Calculated properties

Compound & Case & Method & Remark & Minimum bond distance r_min(Cu–Cu) [Å] & d_max(Cu–Cu) [Å] & Bond length between surface Cu and adsorbate W [Å] \\
\hline
bare (111)-oriented copper surface & surface Cu atom (bonded to 9 Cu, and to W of the adsorbate; level with the adsorbate-free surface's top heavy atom; one of 2 alike) beside the adsorbed product of the step W(CO)6 → W(CO)5* + CO*, adsorbed at an areal density of 1.14/nm² & r2SCAN+rVV10 & the product may have lower forms & 2.47 & 2.66 & 2.68 \\